## clean (110) facet of W, reaction Hf(NEtMe)4 → C12H31HfN4* + H* (by C-H scission; Hf(NEtMe)4 = tetrakis(ethylmethylamido)hafnium) at a full inhibitor layer of aniline (bound by aniline → C6H6N* + ½ H2; 2.0 per nm²), 1.48 nm² supercell
rev-vdW-DF2//r2SCAN+rVV10 results
remark: not checked against measurements
energy of the adsorbed products relative to the separated reactants: -1.12 eV

## a-InGaZnO4 obtained at a quenching rate of 3 K ps⁻¹, O atom (bonded to 2 In, 1 Ga and 1 Zn; 3.41 Å from the defect) at an O vacancy holding one H (charge -1; as H on metal; the missing O was bonded to 1 Ga and 3 Zn; nearest metals Zn at 2.0 Å, Ga at 2.0 Å, In at 2.1 Å, Zn at 2.8 Å and Ga at 2.9 Å)
HSE06 on r2SCAN geometries results
remark: such values missed their lab check; a learned potential made the glass; metals trap two of the electrons, and in HSE06 such forms are almost never as stable as charge +1
C_Q(¹⁷O): 2.04 MHz

## H-saturated Si(111) (one H bonded to each top Si atom) after 0.9 HCl per nm² have been adsorbed, reaction HCl(g) → HCl(surface, split or whole), 1.15 nm² surface cell
(RPA+rSE)@PBEsol//r2SCAN+rVV10 results
remark: r2SCAN+rVV10 missed its lab check on metals; a rebuilt layer, which a real surface needn't reach
average reaction energy from zero to this coverage: -0.31 eV

## α-cristobalite SiO2(101) with 4.9 single silanols per nm², C atom (in a molecule with no bond to the surface; bonded to 3 H and C; one of 8 alike) of intact adsorbed Hf(NEt2)4, coverage 0.61 per nm²
r2SCAN+rVV10 results
remark: at best metastable, as a reacted form is lower
bond length d(C-H): 1.09 Å
length of the C–C bond: 1.53 Å
height z (z = 0 at the top heavy atom of the adsorbate-free surface): 6.2 Å